Simulation summary

Crystal  Symmetry  System  Method  Remark  Result  observed
Nb2W3Mo6  C2/m, No. 12  (110) surface plane, 8.8 Å film  GGA-PBEsol  -  vacuum work function 4.40 eV  -
K2NiCl4  I4/mmm, No. 139  (001) surface plane, 15.0 Å film  PBEsol+DMFT  -  maximum dynamically screened moment of a d shell in the paramagnetic state 1.880 μB; maximum equal-time d-shell moment 1.911 μB  -
Na3TaS4  I-42m, No. 121  Ta-site Ru, 1 in 5  BEEF-vdW  -  net μ_spin per cell 1 μB; maximum atom-resolved spin moment 0.517 μB  -
Ag12Ga3Sn  P4/mmm  neutral Ag vacancy (site 2 of 5), 32-atom cell, from the pure elements  PET-OMat-S (machine-learned potential)  -  defect formation enthalpy ΔHf 0.41 eV  -
MoPd2Ge3  Pmc21, No. 26  (010) surface plane, 9.3 Å film  GGA-PBEsol  -  vacuum work function 4.27 eV  -
MgInF5  C2/c, No. 15  neutral interstitial Mg, 28-atom cell  DD-RSH-CAM  -  calculated largest gap near EF 6.255 eV; calculated energy gap between occupied and unoccupied states 6.255 eV  -
TiVO3  R-3, No. 148  Ti-site Zr, 1 in 8  vdW-DF-cx  -  net μ_spin per cell 0.000 μB; maximum atom-resolved spin moment 2.018 μB  -
BaTiO3  C2/c, No. 15  (001) surface plane, 11.9 Å film  HISS  -  conduction band minimum below the vacuum level 1.07 eV  BaTiO3 (P4mm): electron affinity = 3.82 eV
Pt4Ag  R-3m, No. 166  (0001) surface plane, 11.6 Å film  HSE  -  N(E) within ~0.2 eV of EF 0.986 states/eV per atom  -
Ag5Al2  R-3m, No. 166  (10-11) surface plane, 10.0 Å film  vdW-DF-C09  doubtful: it includes the strain energy of another functional's geometry  E_surf 1.36 J m⁻²  -
MnFe5Ni  R3m, No. 160  -  MEAM (force field)  -  polycrystalline shear modulus in the Voigt-Reuss-Hill approximation 47.82 GPa; isotropic Young's modulus in the Voigt–Reuss–Hill (VRH) scheme 131.1 GPa; elastic modulus C11 260.7 GPa; elastic modulus C12 134.8 GPa; elastic modulus C13 113.9 GPa; elastic modulus C33 271.8 GPa  -
KBiSTe  R3m, No. 160  (11-20) surface plane, 4.3 Å film  SG4  doubtful: it includes the strain energy of another functional's geometry  E_surf 0.22 J m⁻²  -